RPBE//r²SCAN+rVV10 gives iodoethane adsorbed on clean (111) surface of copper (0.88 nm² cell) (remark: not checked against measurements) a molecular adsorption energy (negative if bound) of 0.19 eV.
transition-state theory on HSE06-D3(BJ)//r²SCAN+rVV10 gives the reaction GeH3* + H* → GeH2* + H2(g) (elimination from an adsorbed fragment; the group's H leaves with the other site's H) at two bonded surface atoms (Si-GeH3 and Si-H) on H-covered Si(110) surface, apart from the reacting sites (1.25 nm² cell) (remark: not checked against measurements; may be too high, as the path was followed without spin) a log10 of the rate constant of crossing the barrier in s⁻¹ (400 °C) of -4.4, a log10 of the rate constant of crossing the barrier in s⁻¹ (600 °C) of -0.4, a log10 of the rate constant of crossing the barrier in s⁻¹ (800 °C) of 2.2 and a log10 of the rate constant of crossing the barrier in s⁻¹ (1000 °C) of 3.9.
rev-vdW-DF2 predicts that a 4-layer stack of MoS2 in AbA CaC AcA CbC stacking (sites lettered from the bottom, anions in capitals) (remark: not checked against measurements) has a valence band maximum relative to the vacuum above of -5.607 eV and a conduction band minimum relative to the vacuum above of -4.622 eV.
r²SCAN ΔSCF on r²SCAN+rVV10 geometries predicts that an F atom (bonded to C, and to Hf of the surface) of intact adsorbed CHF3 on OH-terminated amorphous HfO2 (6.7 OH nm⁻²) (coverage 0.84 per nm²) (remark: its lab check passed, but had no case like this; one small patch, and a learned potential made the glass) has a core-level F 1s binding energy (from the vacuum level of the adsorbate-free surface, calibrated to one measured line) of 693.14 eV.
transition-state theory on optB88-vdW//r²SCAN+rVV10 (no better than guessing on published processes) gives the initial uptake of bis(ethylcyclopentadienyl)ruthenium after the inhibitor dichlorodimethylsilane (100 Pa; a full layer wherever it stays) on bare TiN(100) versus amorphous Si3N4 with 4.3 NH2 and 4.3 NH per nm² (precursor at 10 Pa) (remark: r2SCAN+rVV10 missed its lab check on sticking probabilities; first steps on ideal surfaces, not a film's selectivity; one patch of a glass that a learned potential made; the limits are for a further step that takes 1 s or no time; the slab has a lower form; this approach missed its lab check on selectivity; uptake on Si3N4 may be too high; uptake on TiN(100) may be too high) a lower limit of log10 of the uptake rate on TiN(100) over that on Si3N4 (250 °C) of 28.1, a lower limit of log10 of the uptake rate on TiN(100) over that on Si3N4 (350 °C) of 23.7, a upper limit of log10 of the uptake rate on TiN(100) over that on Si3N4 (250 °C) of 30.5 and a upper limit of log10 of the uptake rate on TiN(100) over that on Si3N4 (350 °C) of 25.7.
r²SCAN on HSE06 geometries predicts that Cu on Zr's site in monoclinic ZrO2 in P21/c (charge +1, spin 1, about C1 symmetry, nucleus: Cu with 4 O at 1.80 to 1.84 Å, part of the defect, 1.84 Å from the atom with the most spin) (remark: transition-metal guests' couplings missed their lab check; a lower, rearranged state exists) has an isotropic ⁶³Cu hyperfine coupling a of -49.9 MHz and an axial ⁶³Cu hyperfine coupling b (A∥ = a + 2b) of 11.2 MHz.
HSE06 on r²SCAN+rVV10 geometries predicts that HfO2 in the polar orthorhombic Pca2_1 structure doped with Sn at 3.12% of cation sites and containing uncompensated O vacancies at 1.56% of O sites (stress-free, one quasi-random Hf31SnO63 cell, lowest unconstrained path found for polarization reversal in 32 formula units) (remark: the saddle is unconfirmed) has a calculated band gap (at the transition state) of 3.87 eV.
r²SCAN gives polar o-HfO2 with 6.25% of the cations replaced by Bi and 1.56% of the O sites left vacant as compensation (stress-free, one quasi-random Hf30Bi2O63 cell, uniform polarization reversal with oxygen crossing the cation planes, through Pbcm) (remark: not checked against measurements) a switching barrier of 171.0 meV per formula unit, an energy of the reversed state relative to the start, with the dopants left in place of 2.1 meV per formula unit and a spontaneous polarization (half the charge switched along c) of 69.0 μC/cm².
LDA gives a perovskite SrTiO3/CaZrO3 (110) superlattice (1 and 1 cation planes in turn, stress-free) (remark: not checked against measurements) an energy relative to 0.5 perovskite SrTiO3 + 0.5 perovskite CaZrO3 of 118.9 meV per formula unit.
ωB97M-V//ωB97X-D3(BJ) predicts that the gas-phase dissociation ZrCp(NH2) → ZrCp + NH2 (remark: not checked against measurements; a ground state's spin is unsure) has a bond dissociation energy at 0 K of 4.43 eV.
r²SCAN on r²SCAN+rVV10 geometries gives one CO molecule in organosilicate glass (SiCOH) with one methyl group to three Si (modelled as Si30C10O55H30) (remark: not checked against measurements; the glass is a bond-switching model; in some cells a lower site may be missing) a solution energy at the lowest site (from the free gas, negative if bound, median over 5 cells) of -0.07 eV.
B2GP-PLYP-D3(BJ)//ωB97X-D3(BJ) gives gaseous SiMe2I2 (name: diiododimethylsilane) (remark: not checked against measurements) a vertical ionization energy of 9.07 eV, an adiabatic ionization energy (the cation is rearranged) of 8.75 eV, an adiabatic electron affinity of 0.70 eV and an anion vertical detachment energy of 2.12 eV.
r²SCAN+rVV10//rev-vdW-DF2 predicts that RhCl(PF3)* dissociation into RhCl* and PF3* on Cl-precovered Rh(111) (6.0 Cl/nm²) (1.01 nm² cell) (remark: this method puts whole depositions too far uphill; the layer rearranges into a higher form than its reference, and a lower one may exist; an adsorbed state may be short-lived; the slab's lower magnetic state isn't used) has a reaction energy (each species adsorbed separately) of -0.18 eV.
B2GP-PLYP-D3(BJ)//ωB97X-D3(BJ) predicts that the gas-phase dissociative electron attachment e⁻ + Hf(OMe)4(CO) → Hf(OMe)4⁻ + CO (remark: not checked against measurements) has a thermochemical threshold energy at 0 K of 0.94 eV.
RPA@PBEsol//r²SCAN+rVV10 gives SiH4 adsorbed on the hydroxylated α-Al2O3 (0001) surface (15.3 bridging OH nm⁻²) (coverage 0.73 per nm², intact) (remark: not checked against measurements) an adsorption energy (negative if bound) of -0.18 eV.
ωB97M-V//ωB97X-D3(BJ) gives the gas-phase dissociative ionization e⁻ + Et2S2 → CH3CH2S⁺ (rearranged) + CH3CH2S + 2 e⁻ (parent molecule: diethyl disulfide) (remark: not checked against measurements) a thermochemical threshold energy at 0 K of 9.91 eV.